LAK on r²SCAN geometries gives an O atom (bonded to 2 Ga and 1 Zn at 1.84 to 1.93 Å) in amorphous ternary oxide containing gallium and zinc in a mole ratio of 5 to 1 (sample 4, generated by quenching, no defect introduced) (remark: such values missed their lab check; a learned potential made the glass) a nuclear quadrupole coupling constant C_Q of ¹⁷O of 4.81 MHz. HSE06 on r²SCAN geometries predicts that an O atom (bonded to 1 In and 2 Ga; to 2 Ga without the defect; 3.53 Å from the defect) at an O vacancy (charge +2; the missing O was bonded to 1 In and 2 Ga; nearest metals Ga at 2.5 Å, In at 2.7 Å, In at 3.4 Å, Ga at 3.6 Å and Ga at 3.7 Å) in amorphous ternary oxide containing indium and gallium in a mole ratio of 1 to 5 (remark: such values missed their lab check; a learned potential made the glass; includes a lasting rearrangement of the glass) has a nuclear quadrupole coupling constant C_Q of ¹⁷O of 5.33 MHz.